DFT results

## perovskite SrTiO3:Ca (3 Ca_Sr per 8 f.u.), unstressed Pm structure, one quasi-random configuration, a ≤ b ≤ c in pseudocubic notation
LDA results
remark: not checked against measurements; the perovskite cell's tilts and polarity may come from its cation order
mean bond angle at the anions that join octahedra: 161.9 degrees
largest deviation of a cell angle from 90°: 0.1 degrees

## RP-type layered perovskite Ca2ZrO4, stress-free, space group Pbca, the ideal Ruddlesden-Popper cell's axes a ≤ b
PBEsol results
remark: not checked against measurements
mean bond angle at the anions that join octahedra: 146.5 degrees
largest deviation of a cell angle from 90°: 1.4 degrees

## CaHfO3 crystallized in a perovskite lattice, stress-free Pnma crystal, a ≤ b ≤ c along the pseudocubic cell edges
r²SCAN+rVV10 results
remark: not checked against measurements
mean bond angle at the anions that join octahedra: 146.1 degrees
largest deviation of a cell angle from 90°: 1.9 degrees

## perovskite GdAlO3, stress-free, space group Pnma, pseudocubic axes a ≤ b ≤ c
LDA results
remark: not checked against measurements
mean bond angle at the anions that join octahedra: 154.5 degrees
largest deviation of a cell angle from 90°: 1.0 degrees